First-principles data

Crystal; Space group; Case; Method; Remark; Result
SiC; P63mc; N replacing Si at the C-core Frank partial of vacancy type, 4H polytype, Burgers vector 1/4[0001], line along ⟨11-20⟩, fault plane (0001), lowest core structure found, one defect per 12.3 Å of line; r2SCAN; "this method missed its lab check in Si; the clean core has a lower form, which was corrected for"; "dislocation binding energy of the defect with charge +1, positive if attractive 3.92 eV; dislocation binding energy of the defect with charge 0, positive if attractive 3.97 eV; dislocation binding energy of the defect with charge -1, positive if attractive 4.13 eV"
Si; Fd-3m; Zr on an interstitial site at the 90° Lomer dislocation, Burgers vector 1/2⟨110⟩, line along ⟨110⟩, glide plane (001), core structure: 5/7 ring, one defect per 15.4 Å of line; r2SCAN; "this method missed its lab check; may be much too strong, as the cell's other dislocations add to the shear; the crystal between the cell's cores is strongly sheared"; "defect–dislocation binding energy at midgap EF, q = 0 at the core and q = +1 in the bulk, positive for attraction 1.88 eV; dislocation binding energy of the defect with charge +1, positive if attractive 1.62 eV; dislocation binding energy of the defect with charge 0, positive if attractive 2.13 eV"